{"compound": "Fe6Sn", "space_group": "C2/m", "method": "PET-OMat-S (machine-learned potential)", "cell volume per atom [Å³/atom]": 12.8}